Sc2AlN3 [Immm, no. 71], C on the N site (site 2 of 2), with 16.7% carbon
functional: r2SCANh
remark: doubtful
total magnetization of the cell: 0.481 μB
maximum site-projected spin moment: 0.152 μB

Ge5Si7 [Cm, no. 8], neutral vacancy on the Si sublattice (site 5 of 7), supercell of 36 atoms
functional: PBEsol
remark: doubtful
total magnetization of the cell: 0.333 μB
maximum site-projected spin moment: 0.062 μB

YLiS2 [R-3m, no. 166], Ti on the Y site, with 25% titanium
functional: PBEsol
total magnetization of the cell: 0.997 μB
maximum site-projected spin moment: 0.659 μB

ordered In0.2Ga0.4Al0.4As [Cm, no. 8], neutral vacancy on the Al sublattice (site 1 of 2), supercell of 30 atoms
functional: LAK
remark: doubtful: the moment doesn't fit the electron count, so bands are partly filled on this k-mesh
total magnetization of the cell: 1.667 μB
maximum site-projected spin moment: 0.229 μB

ZrTiO4 [I-4m2], In substituting for Ti, 1 in 5
functional: PBEsol
remark: doubtful
total magnetization of the cell: 0.000 μB
maximum site-projected spin moment: 0.000 μB

ordered GeS0.5Se0.5, Al on the Ge site (next to 2 S and 1 Se) in a sheet, with 12.5% aluminum
functional: LAK
remark: doubtful: the moment doesn't fit the electron count, so bands are partly filled on this k-mesh
total magnetization of the cell: 0.778 μB
maximum site-projected spin moment: 0.094 μB

ordered Zn2Ge0.5Si0.5O4 [I-4, no. 82], neutral vacancy on the Zn sublattice, supercell of 28 atoms
functional: PBEsol
total magnetization of the cell: 2 μB
maximum site-projected spin moment: 0.207 μB

gallium phosphide [P3m1, no. 156], Mg on the Ga site, substitution level 1/18
functional: r²SCAN
remark: doubtful
total magnetization of the cell: 0.244 μB
maximum site-projected spin moment: 0.018 μB

BaSi6N8O [Cm], Ga substituting for Si (next to 3 N and 1 O), 1 in 12
functional: PBEsol
remark: doubtful: it relaxed to a cell whose proportions differ from the given one's by over 8%
total magnetization of the cell: 0.290 μB
maximum site-projected spin moment: 0.026 μB

Na2Cu2TeO6 [C2/m], N substituting for O (4-fold site), 1 in 24
functional: r²SCAN
total magnetization of the cell: 1 μB
maximum site-projected spin moment: 0.651 μB

ordered GaTe0.25Se0.5S0.25 [P3m1, no. 156], Ge on the Ga site (site 3 of 4), substitution level 1/16
functional: RPBE+D3
remark: doubtful
total magnetization of the cell: 0.049 μB
maximum site-projected spin moment: 0.008 μB

ordered W0.5Mo0.5Se2 [P-6m2, no. 187], Fe on the Mo site, substitution level 1/4
functional: PBE+D3(BJ)
total magnetization of the cell: 2 μB
maximum site-projected spin moment: 1.926 μB

3C-silicon carbide [F-43m, no. 216], P on the C site, substitution level 1/27
functional: vdW-DF-C09
remark: doubtful
total magnetization of the cell: 0.142 μB
maximum site-projected spin moment: 0.004 μB

ordered Mg0.25Zn0.75S [Pm, no. 6], As on the S site (site 1 of 4), substitution level 1/16
functional: revTPSS
total magnetization of the cell: 1 μB
maximum site-projected spin moment: 0.295 μB

ordered Si0.75Ge2.25N4 [P1, no. 1], Al on the Ge site (site 2 of 9), substitution level 1/9
functional: PBE
remark: doubtful: the moment doesn't fit the electron count, so bands are partly filled on this k-mesh
total magnetization of the cell: 0.514 μB
maximum site-projected spin moment: 0.145 μB

CrMoLi4O8 [Amm2, no. 38], Zn on the Li site (site 1 of 3), substitution level 1/8
functional: PBEsol
total magnetization of the cell: 1 μB
maximum site-projected spin moment: 0.671 μB